Simulation summary

When tetragonal SrIr2As2 (space group I4/mmm) is calculated with r²SCAN, the CIELAB lightness is 69, the CIELAB a* is 5, the CIE 1976 b* coordinate is 3 and the chroma C* is 6. When orthorhombic CoNiIr (space group Imm2) is calculated with r²SCAN, the CIELAB lightness is 85, the CIELAB a* is 1, the CIE 1976 b* coordinate is 1 and the chroma C* is 2.